Calculated properties

Task: estimate the HSE06@PBE result for Ba6SiGeO10 [I-42m] (+1% biaxial strain in the (110) plane).
Answer: theoretical smallest direct gap 4.870 eV

Task: estimate the r2SCAN+rVV10 result for S2 Ti1 [P-3m1] ((0001) in-plane biaxial strain of -3%).
Answer: density of states within about 0.2 eV of the Fermi level 0.118 states/eV per atom, energy relative to the unstrained cell 21.32 meV/atom and mean in-plane stress, positive in tension -5.865 GPa

Q: What does PET-OMat-S (machine-learned potential) give for Sc4CN3 [Pm-3m]?
A: The longitudinal speed of sound in a polycrystal is 8.981 km/s, the transverse speed of sound in a polycrystal is 5.253 km/s and the elastic Debye temperature is 760.8 K.

Q: What does GGA-PBE give for Ba1 F6 Ga1 Na1 [P312]?
A: The lowest optical phonon at the zone centre (negative if imaginary) is 55.03 cm⁻¹.

Task: estimate the GGA-PBEsol result for elpasolite Cs2NaLuCl6 [Fm-3m].
Answer: lowest optical phonon at the zone centre (negative if imaginary) 12.45 cm⁻¹, mean electronic relative permittivity 2.880, long-wavelength refractive index (mean over directions) 1.697 and birefringence (extraordinary less ordinary index) 0.000

Q: What does r²SCAN give for CsSnIBr2 perovskite [P4/mmm] (+2% [110] uniaxial strain, lateral dimensions fixed)?
A: The theoretical band gap is 0.6 eV.
Experiment gives unstrained CsSnIBr2 (phase not stated) an optical gap of 1.65 eV (Tauc plot).

Q: What does GGA-PBEsol give for Ge1 O4 Sn1 [P-421m] (remark: doubtful: it includes the strain energy of another functional's geometry)?
A: The energy relative to the Cmmm order is -8.737 meV/atom.

Task: estimate the r2SCAN+rVV10 result for Ta5Nb5N12 [P321] (on the lattice of Ta5V5N12).
Answer: density of states within about 0.4 eV of the Fermi level 0.254 states/eV per atom

Task: estimate the PET-OMat-S (machine-learned potential) result for Na1 Pd3 [I4/mmm].
Answer: volume 16 Å³ per atom

Q: What does DFT-LDA give for smithsonite (ZnCO3) [R-3c]?
A: The theoretical smallest direct gap is 4.550 eV.

Task: estimate the PET-OMAD-S (machine-learned potential) result for a two-dimensional (2D) nanosheet of Nb1 O2 (uniaxial ε = -0.8% along the shortest lattice translation) (remark: doubtful).
Answer: energy relative to the unstrained cell 0.678 meV/atom and uniaxial stress, positive in tension -1.049 N/m

Q: What does AM05 give for Bi1 Li1 O7 V2 [C2] ([001] axis strained uniaxially by +1.6%)?
A: The theoretical smallest direct gap is 2.420 eV.

Task: estimate the PET-OMAD-S (machine-learned potential) result for In2 N8 Si3 Zn3 [Pm] ([100] axis strained uniaxially by -1.5%).
Answer: energy relative to the unstrained cell 1.733 meV/atom and uniaxial stress, positive in tension -3.182 GPa

Task: estimate the GGA-PBEsol result for Mo1 Nb2 O8 V1 [Pm] ([100] axis strained uniaxially by +2%).
Answer: lattice constant a 4.892 Å, lattice constant b 2.860 Å, lattice constant c 9.470 Å, density 5.774 g/cm³, mean distance to the nearest neighbour 1.971 Å and shortest distance from Nb to its first shell of neighbours 1.950 Å

Task: estimate the GGA-PBEsol result for Ga1 Li3 N2 [I41/amd].
Answer: energy of formation -0.4 eV per atom

Task: estimate the optB88-vdW result for Rb4 S4 W1 [P-43m] (remark: doubtful: it includes the strain energy of another functional's geometry).
Answer: energy of formation -1.1 eV per atom